When Ag at the Cd position in cadmoselite (cadmium selenide) is calculated with DD-RSH-CAM (remark: this charge state isn't settled), the Ag–Se nearest-neighbour bond length for charge +1 is 2.61 angstrom, the silver displacement from the lattice site in the +1 charge state is 0.01 angstrom, the Ag–Se nearest-neighbour bond length for charge 0 is 2.62 angstrom, the silver displacement from the lattice site in the 0 charge state is 0.02 angstrom, the Ag–Se nearest-neighbour bond length for charge -1 is 2.65 angstrom and the silver displacement from the lattice site in the -1 charge state is 0.02 angstrom.